Task: estimate the hybrid DFT (HSE06) result for a chlorine dopant on an oxygen site next to a fluorine dopant on an oxygen site (Cl_O–F_O) in α-aluminium oxide (lowest-energy configuration for each charge state) (remark: its two charges lie on unlike sites or axes; not checked against measurements).
Answer: E(0/2-) - E_VBM 7.61 eV, ∂(ε(0/-2) − E_VBM)/∂P 29 meV/GPa and pressure coefficient of the (0/-2) transition level relative to the conduction band, as depth below the CBM 22 meV/GPa

Q: What does dielectric-dependent range-separated hybrid r²SCAN give for OH on Sb's site in free-standing monolayer antimonene (buckled honeycomb) (remark: such values missed their lab check)?
A: The E(+/0) - E_VBM is 0.26 eV, the E_CBM - E(+/0) is 2.27 eV, the Fermi-level position of the +1/0 charge-state transition, with the vacuum level as zero is -5.37 eV, the E(0/-) - E_VBM is 1.76 eV, the E_CBM - E(0/-) is 0.76 eV and the Fermi-level position of the 0/-1 charge-state transition, with the vacuum level as zero is -3.86 eV.

Task: estimate the r²SCAN+rVV10 with HSE06 band edges result for a germanium dopant on a tellurium site (Ge_Te) in ordered Mg0.75Cd0.25Te (P-43m) (ordered alloy) (remark: spin-orbit coupling matters here, and is left out; a charge may not be stable; the host's gap may be too narrow).
Answer: E(2+/+) - E_VBM 0.71 eV, E_CBM - E(2+/+) 2.04 eV, E(+/0) - E_VBM 0.73 eV and E_CBM - E(+/0) 2.03 eV

Q: What does DD-r²SCAN give for a scandium dopant on a hafnium site next to a hydrogen interstitial (Sc_Hf–H_i) in monoclinic hafnium dioxide (P2_1/c) (lowest-energy configuration for each charge state) (remark: the pair may not be bound; not checked against measurements)?
A: The E(0/2-) - E_VBM is 4.85 eV, the ∂(ε(0/-2) − E_VBM)/∂P is 21 meV/GPa and the pressure coefficient of the (0/-2) transition level relative to the conduction band, as depth below the CBM is -13 meV/GPa.

Task: estimate the HSE06 on r²SCAN geometries result for an isolated Rh atom dissolved interstitially in an amorphous Si-rich SiN:H dielectric (H atomic fraction 13%) (most stable site in each amorphous cell, cell-averaged) (remark: not checked against measurements; the glass is a bond-switching model; a charge between them is left out, as it didn't stay on the guest; inside a band).
Answer: E(3+/+) - E_VBM -0.06 eV

Task: estimate the r²SCAN with HSE06 band edges result for a lead dopant on a lithium site (Pb_Li) in trigonal LN (remark: spin-orbit coupling matters here, and is left out; the host's gap is unsure).
Answer: E(3+/+) - E_VBM 2.65 eV and E_CBM - E(3+/+) 2.38 eV

Q: What does hybrid DFT (HSE06) give for a lanthanum dopant on a hafnium site next to an yttrium dopant on a hafnium site (La_Hf–Y_Hf) in zircon-type hafnium orthosilicate (lowest-energy configuration for each charge state) (remark: not checked against measurements)?
A: The E(+/0) - E_VBM is 0.25 eV, the ∂(ε(+1/0) − E_VBM)/∂P is -2 meV/GPa and the pressure coefficient of the (+1/0) transition level relative to the conduction band, as depth below the CBM is 26 meV/GPa.

Task: estimate the DFT (r2SCAN) result for a carbon dopant on an oxygen site next to a gallium dopant on an indium site (C_O–Ga_In) in bixbyite indium sesquioxide (lowest-energy configuration for each charge state) (remark: not checked against measurements).
Answer: E(4+/3+) - E_VBM 1.29 eV, ∂(ε(+4/+3) − E_VBM)/∂P 1 meV/GPa and pressure coefficient of the (+4/+3) transition level relative to the conduction band, as depth below the CBM 33 meV/GPa

Task: estimate the dielectric-dependent range-separated hybrid r²SCAN result for adsorbed N atom (N_ad) on free-standing monolayer 1T-SnSe2 (remark: depends on the cell's size; the same atoms are lower as another defect; such values missed their lab check).
Answer: E(0/-) - E_VBM 1.81 eV, E_CBM - E(0/-) 0.55 eV and Fermi-level position of the 0/-1 charge-state transition, with the vacuum level as zero -5.23 eV

Task: estimate the r²SCAN+rVV10 with HSE06 band edges + a hydrogenic model with r²SCAN's band mass result for a gold interstitial (Au_i) in ordered In0.75Al0.25As (P-43m) (ordered alloy) (remark: a lower state may be missing; spin-orbit coupling matters here, and is left out; less sure for a partly filled d or f shell).
Answer: E(+/0) - E_VBM 1.03 eV and E_CBM - E(+/0) 0.00 eV

Task: estimate the HISS result for a silver dopant on an aluminum site (Ag_Al) in wurtzite aluminum nitride (M_tot = 1 μ_B at q = -1, M_tot = 0 μ_B at q = -2) (remark: this method missed its lab check).
Answer: E(-/2-) - E_VBM 2.81 eV and E_CBM - E(-/2-) 3.81 eV

Task: estimate the r²SCAN with HSE06 band edges + a hydrogenic model with r²SCAN's band mass result for a silver interstitial (Ag_i) in ordered Mg0.125Zn0.875Se (F-43m) (ordered alloy) (remark: a lower state may be missing; less sure for a partly filled d or f shell; the host's gap may be too narrow).
Answer: E(+/0) - E_VBM 2.47 eV and E_CBM - E(+/0) 0.02 eV

Task: estimate the hybrid DFT (HSE06) result for a molybdenum interstitial (Mo_i) in quartz-type germanium oxide (remark: a lower state may be missing; less sure for a partly filled d or f shell; a charge may not be stable; an unsure finite-size correction; the carriers may be the host's own; the host's gap may be too narrow; this method missed its lab check).
Answer: E(6+/5+) - E_VBM 0.16 eV

Task: estimate the DD-r²SCAN result for a gallium dopant on a silicon site next to a gallium dopant on a silicon site (Ga_Si–Ga_Si) in 4H-silicon carbide (P6_3mc) (lowest-energy configuration for each charge state) (remark: the pair may not be bound; not checked against measurements).
Answer: E(-/2-) - E_VBM 1.24 eV, ∂(ε(-1/-2) − E_VBM)/∂P 4 meV/GPa and pressure coefficient of the (-1/-2) transition level relative to the conduction band, as depth below the CBM -1 meV/GPa

Task: estimate the HSE06 on r²SCAN geometries result for an extra Mn atom in amorphous HfO2 (mean over cells' lowest sites) (remark: not checked against measurements; a learned potential made the glass; an electronic state is unsure; charge or spin leaves the guest in some cells).
Answer: E(2+/+) - E_VBM 4.12 eV

Q: What does DD-r²SCAN give for an yttrium dopant on a calcium site (Y_Ca) in α-calcium fluoride (M_tot = 0 μ_B at q = +1, M_tot = 1 μ_B at q = 0) (remark: one charge is never the lowest (negative U))?
A: The E(+/0) - E_VBM is 11.31 eV and the E_CBM - E(+/0) is 1.45 eV.

Task: estimate the DD-r²SCAN result for a substitutional bismuth atom next to a substitutional platinum atom (Bi_Si–Pt_Si) in diamond cubic silicon (Fd-3m) (net magnetization 1 μB (q = 0), 0 μB (q = -1), metastable geometry for q = -1) (remark: the spin is unsure).
Answer: E(0/-) - E_VBM 0.88 eV and E_CBM - E(0/-) 0.27 eV

Task: estimate the DFT (r2SCAN) result for an Mo atom dissolved interstitially in amorphous Y2O3 (most stable site in each amorphous cell, cell-averaged) (remark: not checked against measurements; a learned potential made the glass; an electronic state is unsure).
Answer: E(3+/2+) - E_VBM 2.81 eV and E(2+/+) - E_VBM 2.95 eV

Task: estimate the r²SCAN+rVV10 result for W_Hf paired with an adjacent V_S in unsupported monolayer 1T-HfS2 (remark: such values missed their lab check).
Answer: E(0/-) - E_VBM 1.73 eV, E_CBM - E(0/-) -0.10 eV and Fermi-level position of the 0/-1 charge-state transition, with the vacuum level as zero -4.98 eV

Q: What does hybrid DFT (HSE06) give for the boron self-interstitial (B_i) in c-boron nitride (net magnetization 0 μB (q = +1), 1 μB (q = 0), metastable geometry for q = 0)?
A: The E(+/0) - E_VBM is 4.46 eV and the E_CBM - E(+/0) is 1.33 eV.

Task: estimate the r²SCAN+rVV10 with HSE06 band edges result for a carbon dopant on a magnesium site (C_Mg) in ordered Mg0.5Zn0.5Se (P-4m2) (ordered alloy) (remark: the host's gap may be too narrow).
Answer: E(2+/+) - E_VBM 1.03 eV, E_CBM - E(2+/+) 1.91 eV, E(+/0) - E_VBM 1.40 eV, E_CBM - E(+/0) 1.55 eV, E(0/-) - E_VBM 1.82 eV and E_CBM - E(0/-) 1.12 eV

Q: What does hybrid DFT (HSE06) give for a sulfur-on-zinc antisite (S_Zn) in zinc-blende ZnS (F-43m) (lowest-energy configuration for each charge state) (remark: not checked against measurements)?
A: The E(0/-) - E_VBM is 1.99 eV, the ∂(ε(0/-1) − E_VBM)/∂P is 7 meV/GPa and the pressure coefficient of the (0/-1) transition level relative to the conduction band, as depth below the CBM is 57 meV/GPa.

Q: What does DFT (r2SCAN) give for a palladium dopant on a titanium site (Pd_Ti) in antiferrodistortive strontium titanium oxide (M_tot = 1 μ_B at q = -1, M_tot = 2 μ_B at q = -2) (remark: depends on the cell's size; may include a distortion of the host itself; this method missed its lab check)?
A: The E(-/2-) - E_VBM is 1.79 eV and the E_CBM - E(-/2-) is 0.51 eV.

Q: What does hybrid DFT (HSE06) give for an argon interstitial (Ar_i) in C-type dysprosium(III) oxide (remark: the carriers may be the host's own; a lower state may be missing; the host's gap may be too narrow; this method missed its lab check; 4f levels left out)?
A: The E(0/-) - E_VBM is 5.24 eV and the E_CBM - E(0/-) is 0.22 eV.